Simulation summary

1. solid In(C8H7F3NO2)3 (C8H7F3NO2 has SMILES Cc1nc(C=C([O-])C(F)(F)F)oc1C), molecular crystal, space group Pbca, 8 formula units per primitive cell, hypothetical packing copied from the Al analogue: rev-vdW-DF2 average In-O bond distance 2.176 angstrom, average In-N bond distance 2.242 angstrom, shortest intermolecular C···H distance 2.61 angstrom, shortest intermolecular F···H distance 2.38 angstrom, shortest intermolecular O···H distance 2.52 angstrom